Calculated properties

Task: estimate the LAK ΔSCF on r2SCAN geometries result for a metal with a share of the trapped electrons at an O vacancy holding one H (charge -1; with two electrons trapped on metals) in amorphous In-Zn oxide (In:Zn = 2:1) (remark: not checked against measurements; a learned potential made the glass; most sites may ionize in a larger cell; some sites aren't minima in HSE06; some sites include a lasting rearrangement of the glass; most sites are probably less stable than at charge +1).
Answer: 1σ of the In 3d CLS (N = 32 sites with In as that atom) 0.19 eV and 1σ of the Zn 2p CLS (N = 5 sites with Zn as that atom) 0.28 eV